First-principles data

According to r²SCAN+rVV10, a surface W atom (bonded to 10 W, and to N of the adsorbate; 0.1 Å above the adsorbate-free surface's top heavy atom) beside intact adsorbed NH3 on clean (110) surface of tungsten (adsorbed at a surface density of 0.88 × 10¹⁴ per cm²) has a shortest W-W bond distance of 2.76 Å, a longest W-W bond distance of 3.19 Å and a W–N(ads) bond length of 2.27 Å.